With MS2, we obtain for Pb2CoWO6 [#12] a magnetic moment of 0.30 μB/atom.

With r2SCAN, we obtain for tetragonal Co-Pt compound Co<sub>3</sub>Pt<sub>5</sub> [P4/mmm, No. 123] a magnetic moment of 1.01 μB/atom.

Calculations on hexagonal europium silver gold arsenide (Eu<sub>2</sub>AgAuAs<sub>2</sub>) [P-6m2, No. 187] (+1% strain applied along the [1-100] axis) with PBEsol yield a magnetic moment of 2.33 μB/atom.

With r2SCAN, we obtain for orthorhombic Fe-Co-Pt-Ni compound Fe<sub>3</sub>Co<sub>2</sub>Pt<sub>6</sub>Ni [Amm2, No. 38] (under an applied pressure of 3 GPa) a magnetic moment of 1.39 μB/atom.

With r2SCAN, we obtain for orthorhombic europium iodide (EuI<sub>2</sub>) [Pnma, No. 62] a magnetic moment of 2.33 μB/atom.

With rMS-RPBEl, we obtain for Mg2MnCl6 [C2/m] (spins alternating (110) planes) a magnetic moment of 0.00 μB/atom.

With PBEsol, we obtain for ZrFeCo4 [F-43m] (-3.6% biaxial strain in the (001) plane, other dimensions held) a magnetic moment of 1.14 μB/atom.

With PBEsol, we obtain for trigonal lead manganese fluoride (PbMn<sub>2</sub>F<sub>6</sub>) [P-31m, No. 162] ((0001)-layered antiferromagnetic order) a magnetic moment of 0.00 μB/atom.